Calculated properties

Task: estimate the r²SCAN ΔSCF on r²SCAN+rVV10 geometries result for a C atom (bonded to 3 H and C) of intact adsorbed EtSH on amorphous Ta2O5 with a surface OH density of 4.7 nm⁻² (surface coverage 0.79 nm⁻²) (remark: its lab check passed, but had no case like this; one small patch, and a learned potential made the glass; the surface is metastable, as it has a lower form).
Answer: C 1s core-level binding energy (CLBE, from the surface's pre-adsorption vacuum level, aligned to one measured peak) 289.63 eV